Computed values

At the PBEsol level, vanadium cobalt silicide (VCoSi) (space group No. 216) (+3% biaxial strain in the (001) plane) shows a lowest optical phonon at the zone centre (negative if imaginary) of 272.4 cm⁻¹.
At the PBEsol level, MoNi intermetallic (space group No. 123) (-0.8% biaxial strain in the (001) plane) shows a lowest optical phonon at the zone centre (negative if imaginary) of 184.9 cm⁻¹.
According to PBE, gold cadmium zirconium selenide (Au6CdZrSe6) (space group No. 146) has a lowest optical phonon at the zone centre (negative if imaginary) of 20.69 cm⁻¹.
According to PBE, tin silicide (Sn5Si3) (space group No. 215) has a lowest optical phonon at the zone centre (negative if imaginary) of 51.41 cm⁻¹.
According to rigid-ion Morse (force field), Zn2SnGeO6 (space group No. 146) has a lowest optical phonon at the zone centre (negative if imaginary) of 139.4 cm⁻¹.
At the PBEsol level, ZnSiN2 (space group R3m) (-0.75% uniaxial strain along [11-20]) shows a lowest optical phonon at the zone centre (negative if imaginary) of 161.1 cm⁻¹.
At the PBEsol level, thorium palladium silicide (ThPd2Si2) (space group No. 139) (+0.8% biaxial strain in the (001) plane) shows a lowest optical phonon at the zone centre (negative if imaginary) of 95.66 cm⁻¹.
According to r²SCAN, mercury silver oxide (HgAgO) (space group No. 216) has a lowest optical phonon at the zone centre (negative if imaginary) of 103.6 cm⁻¹.
According to PET-MAD-S 1.6 (machine-learned potential), gamma-TiCu (at 1.5 GPa) has a lowest optical phonon at the zone centre (negative if imaginary) of 179.3 cm⁻¹.
At the PBEsol level, cesium potassium chloride (CsKCl2) (space group No. 166) (+1% biaxial strain in the (0001) plane) shows a lowest optical phonon at the zone centre (negative if imaginary) of 68.09 cm⁻¹, a mean electronic relative permittivity of 2.461, a long-wavelength refractive index (mean over directions) of 1.569 and a birefringence (extraordinary less ordinary index) of 0.003.
At the LDA level, In3GaP4 (space group P-43m) shows a lowest optical phonon at the zone centre (negative if imaginary) of 65.42 cm⁻¹.
According to MACE-MPA-0 (machine-learned potential), TaNbCo4 intermetallic (space group No. 216) has a lowest optical phonon at the zone centre (negative if imaginary) of 72.10 cm⁻¹.
According to PBEsol, Na2PtH6 (space group Fm-3m) has a lowest optical phonon at the zone centre (negative if imaginary) of 136.0 cm⁻¹, a mean electronic relative permittivity of 3.426, a long-wavelength refractive index (mean over directions) of 1.851 and a birefringence (extraordinary less ordinary index) of 0.000.
According to PBE+D3, Al2AsSb (space group No. 156) has a lowest optical phonon at the zone centre (negative if imaginary) of 54.79 cm⁻¹.
At the GFN1-xTB (tight binding) level, platinum disulphide (space group No. 164) shows a lowest optical phonon at the zone centre (negative if imaginary) of -203.7 cm⁻¹.
At the PBEsol level, α-GeTe (space group R3m) (-0.8% biaxial strain in the (11-20) plane) shows a lowest optical phonon at the zone centre (negative if imaginary) of 72.37 cm⁻¹.
According to MACE-MPA-0 (machine-learned potential), Fe3CoPdNi (space group P4mm) has a lowest optical phonon at the zone centre (negative if imaginary) of 85.29 cm⁻¹.
According to PBE+D3(BJ), elemental sulfur (space group No. 152) (at 1.5 GPa) has a lowest optical phonon at the zone centre (negative if imaginary) of 168.2 cm⁻¹.
At the PBEsol level, PtInAl intermetallic (space group No. 216) (+3.6% biaxial strain in the (001) plane, other dimensions held) shows a lowest optical phonon at the zone centre (negative if imaginary) of 135.6 cm⁻¹.
According to PET-OMAD-S (machine-learned potential), wurtzite GaSb (space group P63mc) has a lowest optical phonon at the zone centre (negative if imaginary) of 40.80 cm⁻¹.
According to MACE-MPA-0 (machine-learned potential), L12 NbRu3 (space group No. 221) (at 7.5 GPa) has a lowest optical phonon at the zone centre (negative if imaginary) of 84.49 cm⁻¹.
At the r2SCAN+rVV10 level, indium oxide fluoride (space group No. 70) (+6.75% shear strain between [100] and [010]) shows a lowest optical phonon at the zone centre (negative if imaginary) of -45.07 cm⁻¹.
At the r²SCAN level, Ga3AsSb2 (space group No. 119) (+1.2% uniaxial strain along [001]) shows a lowest optical phonon at the zone centre (negative if imaginary) of 49.78 cm⁻¹.
According to rev-vdW-DF2, carbon (space group No. 166) (-2% biaxial strain in the (0001) plane) has a lowest optical phonon at the zone centre (negative if imaginary) of 11.48 cm⁻¹.
According to r²SCAN, barium strontium oxide (BaSrO2) (space group No. 166) (-4.5% biaxial strain in the (0001) plane) has a lowest optical phonon at the zone centre (negative if imaginary) of 78.53 cm⁻¹ and a mean electronic relative permittivity of 3.819.
At the PET-MAD-S 1.6 (machine-learned potential) level, Pb3C2Ge (space group No. 4) shows a lowest optical phonon at the zone centre (negative if imaginary) of 37.12 cm⁻¹.
According to LDA, scandium indium nitride (ScInN2) (space group No. 166) has a lowest optical phonon at the zone centre (negative if imaginary) of 135.9 cm⁻¹.
According to PBEsol, Sr2H2ClBr (space group P4mm) (+2.25% shear strain between [110] and [001]) has a lowest optical phonon at the zone centre (negative if imaginary) of 90.55 cm⁻¹.
According to r²SCAN, Au2Pb intermetallic (space group No. 227) (-1.6% biaxial strain in the (001) plane) has a lowest optical phonon at the zone centre (negative if imaginary) of -27.52 cm⁻¹.
According to revPBE+D3(BJ), Al3PAs2 (space group No. 44) has a lowest optical phonon at the zone centre (negative if imaginary) of 93.77 cm⁻¹.
At the PET-OMat-S (machine-learned potential) level, Ca2FeTaO6 (space group P4/mmm) shows a lowest optical phonon at the zone centre (negative if imaginary) of -81.75 cm⁻¹.
At the Stillinger-Weber (force field) level, Zn2SeTe (space group No. 156) (+0.75% biaxial strain in the (11-20) plane) shows a lowest optical phonon at the zone centre (negative if imaginary) of 75.72 cm⁻¹.